| Formula | Symmetry | Case | Functional | Quadrupole coupling eQVzz/h of ¹¹B [MHz] | Field-gradient asymmetry η | Net spin on the atom (in its Voronoi cell) [electrons] | Net s spin on the atom (in its PAW sphere) [electrons] | Net p spin on the atom (in its PAW sphere) [electrons] |
|---|---|---|---|---|---|---|---|---|
| BN | No. 216 | vacancy–Be defect pair (Va_N–Be_B), charge +1, spin 1/2, about C3v symmetry, nucleus: B with 4 N at 1.55 to 1.60 Å, 2.4 Å from the atom with the most spin, mean of 6 alike | HSE06 | 0.62 | 0.27 | 0.006 | 0.001 | 0.004 |